Calculated properties

When the recoil ejection of Hf(NH3) from the surface of aminated monoclinic HfO2(001), with 3.8 bridging NH2 and 3.8 bridging OH per nm², then modified (added HF: 0.9 per nm²) (kick along the outward normal to the group Hf(NH3) as a whole, which has 5 Hf-O and 1 Hf-F bonds to the surface and whose Hf lies 2.72 Å below the highest atom, 1.06 nm² cell at 0 K) is calculated with PBEsol on r2SCAN geometries (remark: not checked against measurements), the single-point removal energy of neutral Hf(NH3) with no geometry optimization is 24.67 eV.